Simulation summary

At the PBE level, the (1 0 0) face of monoclinic Ga2O3 (6.1 Å film) shows a computed min. direct gap of 2.104 eV. When bulk Ga2O3 (β, C2/m) is measured, the smallest direct gap is 4.9 eV (ARPES).

According to PBEsol, Na3Au (Fm-3m) has a formation energy from the elements of -0.1 eV atom⁻¹.

According to PBE, tetragonal ordered CdTe0.5Se0.5 (P-4m2, tetragonal) (remark: doubtful: it includes the strain energy of another functional's geometry) has a formation energy referenced to the F-43m phases of CdTe and CdSe of 14.01 meV/atom.

According to LDA, the (10-10) face of trigonal VMoAs2 (P-3m1, trigonal) (5.7 Å film) has an electronic DOS in a window of about ±0.2 eV centered on the Fermi energy of 0.906 states/eV per atom.

At the LDA level, the (0 1 0) face of orthorhombic CoNiB2 (Amm2, orthorhombic) (4.4 Å film) shows a WF of 5.0 eV.

According to PBEsol, the (0 0 1) face of B1 KCl (15.6 Å film) has an electron affinity (EA) of 1.2 eV. Measurements on KCl (Fm-3m) find an electron affinity of 0.413 eV.

At the PBEsol level, the (010) surface of Ni2PAs (C2/m) (5.2 Å film) shows an average nearest-neighbour interatomic distance of 2.224 angstrom, a film thickness measured between the outermost atomic centers of 3.569 angstrom and a minimum distance between any two atoms of 2.142 angstrom.

At the PBEsol level, the (0 0 1) face of wolframite-type ScTaO4 (5.1 Å film) shows a computed min. direct gap of 2.906 eV.